compound; symmetry; system; method; remark; result
rhombohedral MgHg3SeTe3; R3m, no. 160; (11-20) face, thickness t = 11.3 Å; DFT-PBEsol; -; surface energy σ 0.2 J m-2
monoclinic Au5Ag2In3; C2/c, no. 15; -; DFT-r2SCAN; -; "lattice parameter a 10.01 Å; lattice parameter b 15.17 Å; lattice parameter c 5.163 Å; density 13.12 g/cm³; mean NN distance 2.817 Å; angle between the a and c axes of the conventional cell 94.04 °"
half-Heusler MgPdSb; -; (110) face, thickness t = 11.1 Å; vdW-DF2; doubtful: it includes the strain energy of another functional's geometry; surface energy σ 0.7 J m-2
orthorhombic yttrium nickelate; -; (100) face, thickness t = 8.2 Å; PBEsol+DMFT; -; "maximum long-time d-shell magnetic moment in the paramagnetic phase 0.941 μ_B; largest instantaneous d-shell magnetic moment 1.373 μ_B"
orthorhombic CaPtAs; Pmc21, no. 26; (110) face, thickness t = 11.7 Å; DFT-r2SCAN; -; "mean NN distance 2.566 Å; vertical distance between the film's topmost and bottommost nuclei 10.57 Å; minimum distance between any two atoms 2.353 Å"
cubic MgRhPdGa; F-43m, no. 216; neutral magnesium monovacancy, pure-element reservoirs, 32-atom supercell; DFT-r2SCAN; -; formation enthalpy 1.6 eV
cubic MgPdAuZn; F-43m, no. 216; (110) face, thickness t = 8.8 Å; DFT (LDA); -; mean density of states in a window of roughly ±0.2 eV centred on E_F 0.370 states/eV per atom
tetragonal TaIrRhZn; I-4m2, no. 119; -; DFT-PBEsol; -; mean density of states in a window of roughly ±0.4 eV centred on E_F 0.301 states/eV per atom
Al5N2PSbAs; Cm; -; DFT-PBEsol; -; average volume per atom 16 Å^3/atom
monoclinic TlIn2N3O6; C2, no. 5; -; MACE-MPA-0 (machine-learned potential); doubtful: it relaxed to a cell whose proportions differ from the given one's by over 8%; "isotropic shear modulus μ (Hill approximation) 4.18 GPa; VRH-averaged elastic modulus E 10.62 GPa; maximum phonon frequency at Γ (simulation cell) 1241 1/cm; Poisson's ratio from the Hill-averaged bulk and shear moduli 0.271; isotropic aggregate V_P 1.726 km s⁻¹; polycrystalline transverse sound velocity 0.967 km s⁻¹"
rhombohedral Sc4HfAl2; R-3m, no. 166; -; SevenNet-l3i5 (machine-learned potential); -; E_form -0.3 eV per atom
rhombohedral Al7P2AsSb4; R3m, no. 160; substitutional lead on the aluminum site (site 3 of 7), sublattice concentration 1/28; DFT-r2SCAN; doubtful: the moment doesn't fit the electron count, so bands are partly filled on this k-mesh; "total spin moment per cell 0.640 μ_B; largest atomic spin magnetic moment 0.088 μ_B"
tetragonal Y2Pt2In; P4/mbm, no. 127; (100) face, thickness t = 7.7 Å; WC; doubtful: it includes the strain energy of another functional's geometry; surface energy σ 1.6 J m-2
tetragonal ZrMnPt2; I4/mmm, no. 139; (100) face, thickness t = 8.0 Å; DFT (LDA); -; "mean density of states in a window of roughly ±0.2 eV centred on E_F 0.987 states/eV per atom; spin polarization around the Fermi energy -30.57 %; largest atomic spin magnetic moment 4.258 μ_B"
tetragonal Mn3FePt2Al6; I4mm, no. 107; -; BEEF-vdW; doubtful: it includes the strain energy of another functional's geometry; E_form -0.5 eV per atom
orthorhombic Ti2ZnAl3; Cmmm, no. 65; (100) face, thickness t = 3.8 Å; HSE12s; -; mean density of states in a window of roughly ±0.2 eV centred on E_F 0.714 states/eV per atom
rhombohedral Ti2Ta2Ru3Cu; R3m, no. 160; -; HSEsol; -; mean density of states in a window of roughly ±0.4 eV centred on E_F 0.362 states/eV per atom
cubic NbMn4In; F-43m, no. 216; neutral indium antisite on the niobium site, 24-atom simulation cell; DFT-r2SCAN; -; "average displacement of first-nearest-neighbor atoms away from the defect site 0.059 Å; greatest distance moved by any host atom 0.069 Å"
cubic Sr2RuH6; Fm-3m, no. 225; (110) face, thickness t = 10.6 Å; DFT-HSE06; -; calculated E_g 3.0 eV
tetragonal FeCo5Zn2; I4/mmm, no. 139; -; DFT-r2SCAN; doubtful: it includes the strain energy of another functional's geometry; E_form 0.0 eV per atom
fluorite-type radium difluoride; -; (110) face, thickness t = 9.0 Å; HISS; -; EA 0.6 eV
monoclinic mercuric tungstate (HgWO4); C2/c, no. 15; substitutional nitrogen on the oxygen site (4-fold site), sublattice concentration 1/16; DFT-PBEsol; -; substitution energy E_sub 4.2 eV
tetragonal LaBiTe; P4/nmm, no. 129; substitutional iodine on the tellurium site, sublattice concentration 1/8; DFT-HSE06; doubtful: it includes the strain energy of another functional's geometry; substitution energy E_sub -0.2 eV
SnSi4C; Cm; -; MS2; -; mean density of states in a window of roughly ±0.4 eV centred on E_F 0.104 states/eV per atom